Crystal, Space group, System, Method, Remark, Result
ordered Cd0.6Mg0.4S0.6Se0.4, R3m, -, GGA-PBEsol, -, enthalpy of formation -0.9 eV per atom
TiMoN2, Amm2, on the lattice of WMoN2, GGA-PBEsol, -, calculated band gap Eg 0.0 eV
AgGaSe2O8, C2/m, -, MACE-MPA-0 (machine-learned potential), -, enthalpy of formation -1.0 eV per atom
Nb3Mo2WRu3Ni3, P-1, -, GGA-PBEsol, -, bulk modulus B0 261 GPa
K4Br2IClF4, Amm2, -, GGA-PBEsol, -, "orientationally averaged effective hole mass (harmonic average) 1.719 mₑ; polycrystalline shear modulus in the Voigt-Reuss-Hill approximation 6.01 GPa; modulus of elasticity (Hill average) 16.43 GPa; ν_VRH 0.366; speed of sound (longitudinal, polycrystalline) 2.981 km/s"
Ba6ZrTe3Se5, Fmm2, -, GGA-PBEsol, -, volume 38 Å^3/atom
MgYNi2Si2, P-3m1, -, r2SCAN meta-GGA, -, resistivity ρ at 300 K 21 μΩ-cm
Sr3Sc2Cu2O5Te2, I4/mmm, -, HSE06 hybrid DFT, -, enthalpy of formation -2.5 eV per atom
ordered Cs1.5Li1.5P, R-3m, -, SCAN0, -, calculated smallest valence-to-conduction band gap at the same k-point 3.252 eV
Sb6S2Se2Te5, C2/m, -, HISS, -, calculated band gap Eg 0.7 eV
LiCuGa2Se4, I-42m, +0.5% uniaxial deformation along [100], GGA-PBEsol, -, energy difference ΔE with respect to the unstrained lattice 0.070 meV per atom; uniaxial stress (tension positive) 0.204 GPa
CaMgS2, P4/mmm, +2.4% biaxial strain in the (001) plane, GGA-PBEsol, -, calculated band gap Eg 2.1 eV
W4TaN5, P-6m2, -, vdW-DF-C09, -, density of states N(E) averaged over approximately EF ± 0.2 eV 0.421 states/eV per atom
AlBN2, P-4m2, -, B1WC, -, calculated band gap Eg 4.3 eV
ordered Cd0.75Hg0.25S, P-43m, -, GGA-PBEsol, -, calculated band gap Eg 0.6 eV
HHgCl3, P-1, -, rVV10, -, lowest ω_opt(Γ) (< 0 if imaginary) 20.37 cm⁻¹
YSc2Al3N6, P3m1, -, r2SCAN meta-GGA, -, "c13 87.26 GPa; c33 528.7 GPa; c44 151.3 GPa; ν_VRH 0.228; speed of sound (longitudinal, polycrystalline) 9.564 km/s; aggregate shear-wave velocity VS 5.678 km/s"
ordered KMg0.5Cd0.5As, P-4m2, -, r2SCAN meta-GGA, -, me* 0.13 mₑ
SrHfO3, Cmcm, ε_biax = +1.5% in the (010) plane, GGA-PBEsol, -, energy difference ΔE with respect to the unstrained lattice 5.417 meV per atom; mean in-plane stress σ∥ (positive = tensile) 4.322 GPa
Mg2ZrO4, C2/m, -, GGA-PBEsol, -, "orientationally averaged effective hole mass (harmonic average) 0.928 mₑ; polycrystalline shear modulus in the Voigt-Reuss-Hill approximation 59.02 GPa; modulus of elasticity (Hill average) 154.7 GPa; ν_VRH 0.310; speed of sound (longitudinal, polycrystalline) 7.549 km/s"
ordered In0.25Ga0.5Al0.25Sb, P-42m, ε_biax = +1% in the (001) plane, GW (G0W0 from r²SCAN), -, calculated band gap Eg 0.7 eV
Sr2NiAl, R3m, -, PET-OMat-S (machine-learned potential), without LO-TO splitting, maximum zone-center phonon frequency (no LO-TO splitting) 272 cm⁻¹
ordered AlAs0.5Sb0.5, Pmm2, -, HSE06 hybrid DFT, -, calculated smallest valence-to-conduction band gap at the same k-point 1.260 eV
AlB2-type ZrB2, -, -, HSE12s, -, density of states N(E) averaged over approximately EF ± 0.4 eV 0.092 states/eV per atom